Computed values

formula  space group  functional  remark  mixing energy relative to KAgReCl₆ and KAgReBr₆ in the P312 structure [meV per atom]
KAgReBrCl5  P1  r2SCANh  doubtful: it includes the strain energy of another functional's geometry  -0.897